First-principles data

When the (10-10) surface of PdNi2Au3Sn6 in P-3m1 (10.7 Å film) is calculated with r2SCAN, the workfunction is 4.46 eV.

When orthorhombic SrScAgTe₃ in Cmcm is calculated with PET-OMAD-S (machine-learned potential), the θD from elastic constants is 183.8 K.

When tetragonal AgZnAsO₄ in I-4 is calculated with r2SCAN, the ΔHf is -1.22 eV/atom.

We ran HSE06 on an O dopant on a N site (O_N) (next to 2 Hf, 1 Nb and 3 Zr) in monoclinic HfZr₂NbN₄ in P2/m (1 of 16 replaced) and found that its energy of substitution is -1.27 eV.